{"formula": "monoclinic PdPt3Ni6", "sg": "Pm, #6", "xc": "MACE-MPA-0 (machine-learned potential)", "transverse acoustic velocity vT in polycrystalline form [km s⁻¹]": 2.366, "elastic Debye temperature θD [K]": 336.3}
{"formula": "rhombohedral CaCu3SiGe3O12", "sg": "R-3, #148", "xc": "r2SCAN meta-GGA", "transverse acoustic velocity vT in polycrystalline form [km s⁻¹]": 4.958, "elastic Debye temperature θD [K]": 783.5}
{"formula": "AgAl3AsPTe2", "sg": "I212121", "xc": "PET-OMat-S (machine-learned potential)", "transverse acoustic velocity vT in polycrystalline form [km s⁻¹]": 1.815, "elastic Debye temperature θD [K]": 204.8}
{"formula": "monoclinic La5TlSe2S2", "sg": "Cm, #8", "xc": "PET-MAD-S 1.6 (machine-learned potential)", "transverse acoustic velocity vT in polycrystalline form [km s⁻¹]": 2.242, "elastic Debye temperature θD [K]": 244.9}
{"formula": "monoclinic Rb5TlCl2Br4", "sg": "Cm, #8", "xc": "PET-OMat-S (machine-learned potential)", "transverse acoustic velocity vT in polycrystalline form [km s⁻¹]": 1.370, "elastic Debye temperature θD [K]": 132.3}
{"formula": "orthorhombic Fe5Sb3As", "sg": "Imm2, #44", "xc": "PET-OMat-S (machine-learned potential)", "transverse acoustic velocity vT in polycrystalline form [km s⁻¹]": 2.382, "elastic Debye temperature θD [K]": 313.3}
{"formula": "orthorhombic Ta8Cd2C4AsP", "sg": "Imm2, #44", "xc": "PET-MAD-S 1.6 (machine-learned potential)", "transverse acoustic velocity vT in polycrystalline form [km s⁻¹]": 2.610, "elastic Debye temperature θD [K]": 352.6}
{"formula": "tetragonal Mg3CdSc6Ag2", "sg": "I4mm, #107", "xc": "MACE-MPA-0 (machine-learned potential)", "transverse acoustic velocity vT in polycrystalline form [km s⁻¹]": 2.672, "elastic Debye temperature θD [K]": 316.3}
{"formula": "monoclinic Sr4SnPbS6", "sg": "C2, #5", "xc": "SevenNet-l3i5 (machine-learned potential)", "transverse acoustic velocity vT in polycrystalline form [km s⁻¹]": 2.433, "elastic Debye temperature θD [K]": 267.3}
{"formula": "tetragonal Ti3NbNi4", "sg": "I4mm, #107", "xc": "PET-OMat-S (machine-learned potential)", "transverse acoustic velocity vT in polycrystalline form [km s⁻¹]": 2.887, "elastic Debye temperature θD [K]": 401.8}
{"formula": "MgNiSn2", "sg": "Cmmm", "xc": "GGA-PBEsol", "transverse acoustic velocity vT in polycrystalline form [km s⁻¹]": 2.412, "elastic Debye temperature θD [K]": 290.7}
{"formula": "SrCa2PdAl3Ge2", "sg": "Amm2", "xc": "r2SCAN meta-GGA", "transverse acoustic velocity vT in polycrystalline form [km s⁻¹]": 3.280, "elastic Debye temperature θD [K]": 389.6}
{"formula": "tetragonal ScTiHf2Pd12", "sg": "I4/mmm, #139", "xc": "SevenNet-0 (machine-learned potential)", "transverse acoustic velocity vT in polycrystalline form [km s⁻¹]": 1.971, "elastic Debye temperature θD [K]": 263.2}
{"formula": "orthorhombic Mn2Fe2Ni2Pd", "sg": "Imm2, #44", "xc": "MACE-MPA-0 (machine-learned potential)", "transverse acoustic velocity vT in polycrystalline form [km s⁻¹]": 2.886, "elastic Debye temperature θD [K]": 417.3}
{"formula": "B4AlSb3As2", "sg": "Imm2", "xc": "PET-MAD-S 1.6 (machine-learned potential)", "transverse acoustic velocity vT in polycrystalline form [km s⁻¹]": 3.541, "elastic Debye temperature θD [K]": 444.7}
{"formula": "triclinic Ni12AlAgCu2", "sg": "P-1, #2", "xc": "EAM (force field)", "transverse acoustic velocity vT in polycrystalline form [km s⁻¹]": 2.584, "elastic Debye temperature θD [K]": 378.6}
{"formula": "triclinic Pt6Ag3AuCu4", "sg": "P1, #1", "xc": "EAM (force field)", "transverse acoustic velocity vT in polycrystalline form [km s⁻¹]": 1.844, "elastic Debye temperature θD [K]": 255.9}
{"formula": "tetragonal BaSr3Rh4Co4Sn8", "sg": "I4mm, #107", "xc": "PET-OMat-S (machine-learned potential)", "transverse acoustic velocity vT in polycrystalline form [km s⁻¹]": 1.949, "elastic Debye temperature θD [K]": 232.5}
{"formula": "monoclinic HgAlGaSe2", "sg": "C2/m, #12", "xc": "PET-MAD-S 1.6 (machine-learned potential)", "transverse acoustic velocity vT in polycrystalline form [km s⁻¹]": 1.389, "elastic Debye temperature θD [K]": 151.9}
{"formula": "cubic Ba4Mg3Cd", "sg": "Im-3m, #229", "xc": "PET-OMat-S (machine-learned potential)", "transverse acoustic velocity vT in polycrystalline form [km s⁻¹]": 1.682, "elastic Debye temperature θD [K]": 160.3}
{"formula": "tetragonal Sc2Rh4ZnAgB", "sg": "I4mm, #107", "xc": "MACE-MPA-0 (machine-learned potential)", "transverse acoustic velocity vT in polycrystalline form [km s⁻¹]": 2.263, "elastic Debye temperature θD [K]": 308.6}
{"formula": "La2Ir2ZnPd", "sg": "C2/m", "xc": "r2SCAN meta-GGA", "transverse acoustic velocity vT in polycrystalline form [km s⁻¹]": 1.888, "elastic Debye temperature θD [K]": 235.8}
{"formula": "Pd5Ag2Au", "sg": "Cmmm", "xc": "r2SCAN meta-GGA", "transverse acoustic velocity vT in polycrystalline form [km s⁻¹]": 1.833, "elastic Debye temperature θD [K]": 245.7}
{"formula": "orthorhombic Nb2VRu6Zn3", "sg": "Immm, #71", "xc": "PET-OMAD-S (machine-learned potential)", "transverse acoustic velocity vT in polycrystalline form [km s⁻¹]": 2.967, "elastic Debye temperature θD [K]": 412.1}
{"formula": "cubic Ti3MnCo4", "sg": "Im-3m, #229", "xc": "PET-OMat-S (machine-learned potential)", "transverse acoustic velocity vT in polycrystalline form [km s⁻¹]": 3.260, "elastic Debye temperature θD [K]": 461.6}
{"formula": "orthorhombic Cd4HgS4Se", "sg": "Imm2, #44", "xc": "GGA-PBEsol", "transverse acoustic velocity vT in polycrystalline form [km s⁻¹]": 1.729, "elastic Debye temperature θD [K]": 197.2}
{"formula": "tetragonal HfTi5Si4", "sg": "P4/m, #83", "xc": "PET-MAD-S 1.6 (machine-learned potential)", "transverse acoustic velocity vT in polycrystalline form [km s⁻¹]": 4.091, "elastic Debye temperature θD [K]": 537.6}
{"formula": "Tl3AsSe2S", "sg": "Cm", "xc": "PET-OMAD-S (machine-learned potential)", "transverse acoustic velocity vT in polycrystalline form [km s⁻¹]": 0.918, "elastic Debye temperature θD [K]": 102.7}
{"formula": "orthorhombic Ni7PtCu", "sg": "Fmm2, #42", "xc": "SevenNet-l3i5 (machine-learned potential)", "transverse acoustic velocity vT in polycrystalline form [km s⁻¹]": 2.633, "elastic Debye temperature θD [K]": 390.2}
{"formula": "Y4SiPTeSe", "sg": "P2/m", "xc": "r2SCAN meta-GGA", "transverse acoustic velocity vT in polycrystalline form [km s⁻¹]": 3.116, "elastic Debye temperature θD [K]": 349.2}
{"formula": "monoclinic ScIn2GaAl3N7", "sg": "Cm, #8", "xc": "MACE-MPA-0 (machine-learned potential)", "transverse acoustic velocity vT in polycrystalline form [km s⁻¹]": 3.795, "elastic Debye temperature θD [K]": 541.6}
{"formula": "orthorhombic Mn3Fe2Ge3", "sg": "Fmmm, #69", "xc": "rVV10", "transverse acoustic velocity vT in polycrystalline form [km s⁻¹]": 3.375, "elastic Debye temperature θD [K]": 488.4}